## dissociation of SiH3OCH(CH2N(CH3)2)(CH3)* into dmap* and SiH3* on the Ni-terminated δ-Ni2Si(100) surface (axes b < a < c), dmap: 1-dimethylamino-2-propoxide
r2SCAN+rVV10//rev-vdW-DF2 results
remark: not checked against measurements
reaction energy (each species adsorbed separately): -0.14 eV

## otherwise clean Si(001)-2×1 with an in-plane strain of −1.5%, reaction GeH3* → GeH2* + H* (decomposition of an adsorbed fragment; the group's H moves to a surface Si atom that is three or more bonds from its site, and its Ge atom bonds to a surface Si atom that is bonded to its site) at the two atoms of one dimer (Si-GeH3 and Si-H), in-plane supercell area 2.29 nm²
r2SCAN+rVV10 results
remark: a bare dimer is flat rather than buckled in some state; its electronic state is in doubt; other bonds change too
zero-point correction to the activation barrier: -0.03 eV

## zinc indium gallium oxide (ZnInGaO4) (R3m), tantalum atom occupying an indium lattice site, ordered cell, defect charge +2, defect density 1e20 cm⁻³, scattering by free carriers not included
PBEsol (partly with r2SCAN force constants) + T-matrix and Boltzmann transport results
remark: the same calculation in r2SCAN missed its lab check on dopants that give free carriers; the defect's scattering is probably a little low; the real, disordered material conducts heat much less well
lattice thermal conductivity at 300 K (perpendicular to c): 20.2 W/(m K)
lattice thermal conductivity at 300 K (along c): 16.1 W/(m K)

## SiCl4 adsorbed on a bare Si0.5Ge0.5(100) slab, p(2×2), dimers buckled, adsorbed without dissociation, 0.82/nm²
RPA+rSE@PBEsol//r2SCAN+rVV10 results
remark: not checked against measurements; one random arrangement of the alloy; at best metastable, as a reacted form is lower in r2SCAN+rVV10
adsorption energy (negative if bound): -0.44 eV

## interstitial O solute at the symmetric tilt grain boundary of θ-CuAl2 with boundary plane (112) and tilt axis [1-10], 0.83 nm² per solute atom
GGA-PBEsol results
remark: not checked against measurements; the fracture surfaces are metastable
Rice-Wang change in the work of separation per solute atom (negative if embrittling) (solute left where the cleavage finds it): -0.03 eV

## Al(N(CH3)2)2 + ScI3 → Al(N(CH3)2)2I + ScI2 (all species adsorbed, Al3Sc(111), Al/Sc termination)
rev-vdW-DF2 results
remark: this method missed its lab check
activation barrier from the separately adsorbed reactants: 0.92 eV

## gaseous P(vinyl)3, name: trivinylphosphine
ωB97M-V//ωB97X-D3(BJ) results
P 3p share of the orbital emptied by vertical ionization: 49 %
C 2p share of the orbital emptied by vertical ionization: 36 %
P 3s share of the orbital emptied by vertical ionization: 10 %
root-mean-square radius of the orbital emptied by vertical ionization: 2.0 Å

## InF3(01-12) slab, reaction In* + F* + HNMe2(g) → In(NMe2)* + HF(g) at a top In atom (originally bonded to 6 F), 1.17 nm² slab cell
r2SCAN+rVV10 results
remark: not checked against measurements
reaction energy of the ligand's uptake: 0.28 eV